Calculated properties

Formula  Space group  Theory  Result
CaGeS2  Pm  DFT (r2SCAN)  mean electron mass 0.29 electron masses
CdHgZn2S4  R3m  SevenNet-0 (machine-learned potential)  bulk modulus 58 GPa